Computed values

[optB88-vdW//r²SCAN+rVV10] ruthenium (0001) surface with an ordered (2×2) oxygen adlayer in hcp hollows at 1/4 monolayer coverage, full inhibitor layer of butanethiol (bound by BuSH → C4H9S* + ½ H2), 1.76 nm² slab cell, inhibitor loading 5.7 molecules/nm² (remark: r2SCAN+rVV10 missed its lab check on layers' densities and losses): mean reaction energy per molecule = -1.71 eV
[ωB97M-V//r²SCAN+rVV10] OH/H2O-terminated GaN(0001), with OH on 3/4 and H2O on 1/4 of the topmost Ga atoms, full inhibitor layer of aniline (bound by aniline + OH* → C6H6N* + H2O), 1.05 nm² slab cell, inhibitor loading 2.9 molecules/nm² (remark: r2SCAN+rVV10 missed its lab check on layers' densities and losses; sensitive to the site; some protons have moved; the slab has a lower form; this layer may not form): mean reaction energy per molecule = -0.05 eV
[rev-vdW-DF2//r²SCAN+rVV10] bare TiN(100), full inhibitor layer of 2,2,6,6-tetramethyl-3,5-heptanedione (enol) (bound by Hthd → C11H19O2* + ½ H2), 1.78 nm² cell, 1.7 molecules per nm² (remark: r2SCAN+rVV10 missed its lab check on layers' densities and losses): mean reaction energy per molecule = -2.23 eV
[rev-vdW-DF2//r²SCAN+rVV10] hydroxyl-covered (-111) face of monoclinic-phase HfO2 with 2.3 singly coordinated and 2.3 bridging OH species per nm², full inhibitor layer of butanethiol (bound by BuSH + OH* → C4H9S* + H2O), 1.31 nm² slab cell, inhibitor loading 3.8 molecules/nm² (remark: r2SCAN+rVV10 missed its lab check on layers' densities and losses; the full layer is unfavourable at 200 °C and 100 Pa): mean reaction energy per molecule = -0.13 eV
[rev-vdW-DF2//r²SCAN+rVV10] amorphous Al2O3 with 7.2 OH/nm², full inhibitor layer of trimethoxy(phenyl)silane (bound by SiPh(OMe)3 + H* → SiC8H11O2* + CH4O), 1.11 nm² slab cell, inhibitor loading 1.8 molecules/nm² (remark: r2SCAN+rVV10 missed its lab check on layers' densities and losses; one patch of a glass that a learned potential made; sensitive to the site; the full layer is bonded otherwise than a lone molecule; the slab has a lower form): mean reaction energy per molecule = -0.97 eV
[rev-vdW-DF2//r²SCAN+rVV10] bare Cu(100), full inhibitor layer of butanethiol (bound by BuSH → C4H9S* + ½ H2), 1.01 nm² cell, 5.9 molecules per nm² (remark: r2SCAN+rVV10 missed its lab check on layers' densities and losses): mean reaction energy per molecule = -1.49 eV
[RPBE//r²SCAN+rVV10] bare W2N(001) with the tetragonal β-Mo2N structure, full inhibitor layer of (dimethylamino)trimethylsilane (bound by SiMe3(NMe2) → SiC5H14N* + ½ H2), 1.46 nm² slab cell, inhibitor loading 2.0 molecules/nm² (remark: r2SCAN+rVV10 missed its lab check on layers' densities and losses; its electronic state is in doubt; the slab has a lower form): mean reaction energy per molecule = 0.69 eV
[rev-vdW-DF2//r²SCAN+rVV10] bare cubic TaN(100), distorted, full inhibitor layer of trimethoxy(propyl)silane (bound by Si(nPr)(OMe)3 → SiC6H15O3* + ½ H2), 1.54 nm² slab cell, inhibitor loading 1.3 molecules/nm² (remark: r2SCAN+rVV10 missed its lab check on layers' densities and losses; its electronic state is in doubt): mean reaction energy per molecule = -2.48 eV